First-principles data

| formula | symmetry | case | theory | remark | specific surface energy [J/m2] |
|---|---|---|---|---|---|
| Nb2CuCS2 | P3m1 | (11-20) surface, 5.0 Å film | r²SCAN | doubtful: it includes the strain energy of another functional's geometry | 1.28 |
| monoclinic LiAuS2(100) | C2/m | d_slab = 16.8 Å | BLYP | doubtful: it includes the strain energy of another functional's geometry | 0.03 |
| tetragonal CaAg2GaS4(100) | I-42m | d_slab = 16.9 Å | MACE-MPA-0 (machine-learned potential) | - | 0.24 |
| hexagonal Ni6Ge2Si(10-10) | P-62m | d_slab = 22.2 Å | LDA | doubtful: it includes the strain energy of another functional's geometry | 2.24 |
| SrPdZnGa2 | I-4m2 | (100) surface, 4.4 Å film | r²SCAN | - | 0.93 |
| TaIr2 | I41/amd | (001) surface, 12.0 Å film | GGA-PBEsol | - | 3.36 |
| cubic Cs2AgGaCl6(110) | Fm-3m | d_slab = 7.2 Å | PET-MAD-S 1.6 (machine-learned potential) | - | 0.21 |
| hexagonal Ca2YGa6(10-10) | P6/mmm | d_slab = 6.3 Å | r²SCAN | doubtful: it includes the strain energy of another functional's geometry | 1.03 |
| tetragonal Ta4NbW(110) | P4/mmm | d_slab = 6.9 Å | HSE06 | doubtful: it includes the strain energy of another functional's geometry | 2.72 |
| tetragonal PdCrO4(110) | I41md | d_slab = 4.5 Å | r²SCAN | doubtful | 0.63 |
| Au2ZnGa2 | P-3m1 | (0001) surface, 15.8 Å film | PET-OMat-S (machine-learned potential) | - | 0.45 |
| orthorhombic AgSn2Bi(001) | Cmcm | d_slab = 4.3 Å | r²SCAN | - | 0.41 |
| trigonal TaMoAs2(10-10) | P-3m1 | d_slab = 5.7 Å | MACE-MPA-0 (machine-learned potential) | - | 1.11 |
| rhombohedral Al2PSb(11-20) | R3m | d_slab = 4.1 Å | LDA | doubtful: it includes the strain energy of another functional's geometry | 0.62 |
| tetragonal Cs2NiBr5(100) | I4mm | d_slab = 15.0 Å | r2SCAN+rVV10 | doubtful: it includes the strain energy of another functional's geometry | 0.20 |
| MgIrO4 | P21/c | (001) surface, 10.0 Å film | r²SCAN | - | 1.39 |